Calculated properties

r²SCAN run on low-density a-InGaZnO4 model with ρ = 5.53 g·cm⁻³, O atom (bonded to 2 In, 1 Ga and 1 Zn; 2.93 Å from the defect) at an O vacancy holding two H (charge 0; as two H on metals; the missing O was bonded to 2 In and 2 Zn; nearest metals In at 2.0 Å, Zn at 2.2 Å, In at 2.3 Å, Zn at 2.5 Å and Zn at 3.5 Å) (remark: not checked against measurements; a learned potential made the glass; with the core hole its sign may differ) finished: initial-state O 1s core-level shift (CLS) from the mean O binding energy in the defect-free film = 0.40 eV, initial-state O 1s core-level binding energy shift relative to the same atom in the defect-free structure = -0.05 eV